According to r2SCAN meta-GGA, a (110)-oriented FeMoTa2 surface (Fm-3m, No. 225) (4.4 Å thick film) has a mean nearest-neighbour (NN) spacing of 2.490 angstrom, a z_max − z_min of the slab's atomic positions of 2.236 angstrom and a shortest interatomic contact of 2.450 angstrom.

At the r2SCAN meta-GGA level, a (10-10)-oriented Ga3FeLa3Ge2 surface (P-62m, No. 189) (6.2 Å thick film) shows a mean nearest-neighbour (NN) spacing of 2.653 angstrom, a z_max − z_min of the slab's atomic positions of 4.845 angstrom and a shortest interatomic contact of 2.503 angstrom.

According to GGA-PBEsol, a (100)-oriented HgCu2SiS4 surface (I-42m, No. 121) (8.1 Å thick film) has a mean nearest-neighbour (NN) spacing of 2.216 angstrom, a z_max − z_min of the slab's atomic positions of 7.835 angstrom and a shortest interatomic contact of 2.088 angstrom.

At the r2SCAN meta-GGA level, a (100)-oriented GeSiCSn surface (Pmm2, No. 25) (16.2 Å thick film) shows a mean nearest-neighbour (NN) spacing of 2.181 angstrom, a z_max − z_min of the slab's atomic positions of 15.63 angstrom and a shortest interatomic contact of 1.871 angstrom.

At the r2SCAN meta-GGA level, a (110)-oriented WTa3HfC5 surface (I4mm, No. 107) (6.7 Å thick film) shows a mean nearest-neighbour (NN) spacing of 2.153 angstrom, a z_max − z_min of the slab's atomic positions of 4.631 angstrom and a shortest interatomic contact of 1.997 angstrom.

According to GGA-PBEsol, a (100)-oriented NiDySb2 surface (P4/nmm, No. 129) (4.3 Å thick film) has a mean nearest-neighbour (NN) spacing of 2.648 angstrom, a z_max − z_min of the slab's atomic positions of 3.149 angstrom and a shortest interatomic contact of 2.499 angstrom.

According to r2SCAN meta-GGA, a (100)-oriented Pd5V surface (Cmmm, No. 65) (7.7 Å thick film) has a mean nearest-neighbour (NN) spacing of 2.615 angstrom, a z_max − z_min of the slab's atomic positions of 5.838 angstrom and a shortest interatomic contact of 2.560 angstrom.

According to GGA-PBEsol, a (11-20)-oriented CrTaB4 surface (P6/mmm, No. 191) (9.2 Å thick film) has a mean nearest-neighbour (NN) spacing of 1.930 angstrom, a z_max − z_min of the slab's atomic positions of 7.628 angstrom and a shortest interatomic contact of 1.736 angstrom.